First-principles data

monoclinic PtHf3S6Se2 [C2/m]; TM (remark: doubtful: it includes the strain energy of another functional's geometry); formation energy -1.23 eV/atom
rhombohedral GaFe3Mg2 [R-3m]; MS-PBEl; formation energy -0.05 eV/atom
tetragonal CdNb8 [I4/mmm]; GFN1-xTB (tight binding) (remark: without LO-TO splitting); highest zone-center phonon frequency 250 cm-1
tetragonal GaRu2Sc3 [P4/mmm], biaxial ε∥ = -2%, (001) plane; TM; volume 16.7 Å³/atom
orthorhombic Ti3C [Cmcm]; PET-OMat-S (machine-learned potential); volume 13.4 Å³/atom
rhombohedral Al2In3P5 [R3m]; PBEsol; formation energy -0.33 eV/atom
tetragonal PdSr3Ca [I4mm]; r2SCAN+SOC; volume 44.0 Å³/atom
orthorhombic Cu3Pt [Pmm2], uniaxial strain ∥ [010]: -3%; PBEsol; density of states within about 0.2 eV of the Fermi level 0.325 states/eV per atom; mean Fermi velocity 6.203 10⁵ m/s; energy relative to the unstrained cell 8.871 meV/atom; uniaxial stress, positive in tension -7.291 GPa
rhombohedral ZnGeO3 [R32], at the lattice parameters of NiGeO3; PBEsol; bulk modulus 236 GPa
HfTa2Pt2S10 [C2/m], +1.5% biaxial strain in the (001) plane; r2SCAN+D3(BJ); density of states within about 0.4 eV of the Fermi level 0.303 states/eV per atom; energy relative to the unstrained cell 2.450 meV/atom; mean in-plane stress, positive in tension 1.329 GPa
trigonal MnPtPdTe6 [P312]; MS-B86bl; density of states within about 0.2 eV of the Fermi level 0.373 states/eV per atom; spin polarisation near the Fermi level 18.57 %; largest spin moment on one atom 3.197 μB
orthorhombic NiPt6CoMn [Fmm2]; PBEsol; formation energy -0.15 eV/atom